First-principles data

| compound | symmetry | case | functional | remark | A_iso(¹⁷⁷Hf) [MHz] | ¹⁷⁷Hf anisotropic hyperfine parameter b (A∥ = a + 2b) [MHz] |
|---|---|---|---|---|---|---|
| monoclinic HfO2 | P21/c | Y on Hf's site next to interstitial Cu, charge -1, spin 1/2, about C1 symmetry, nucleus: Hf with 7 O at 2.04 to 2.26 Å, 4.28 Å from the atom with the most spin | PBEsol on HSE06 geometries | hardly checked against measurements for such a metal; this charge is never the stable one; the orbital term is left out, and may be large; the isotropic part lacks core polarization | 45.9 | 1.43 |